crystal & space group & system & functional & remark & substitution energy [eV] \\
\hline
ordered Ba0.5Ca0.5AgZn & C2/m & Sr substituting for Ca, substitution level 1/4 & vdW-DF3-opt2 & doubtful: it includes the strain energy of another functional's geometry & 0.29 \\